First-principles data

Within r2SCAN + Landauer transport, the Σ87 (11 -7 2)[11-2] symmetric tilt grain boundary in bcc W (remark: this method missed its lab check; may not be converged) is found to have an ASR (area-specific resistance) of 1.29 fΩ m², a mean electron reflectance of 51.7 % and a Landauer G/A of 0.4022 ×10¹⁵ S/m². Within LAK + Landauer transport, the Σ11 (113)[1-10] symmetric tilt grain boundary in fcc Ir (remark: the same calculation in r2SCAN missed its lab check) is found to have an ASR (area-specific resistance) of 0.300 fΩ m², a mean electron reflectance of 37.6 % and a Landauer G/A of 1.252 ×10¹⁵ S/m².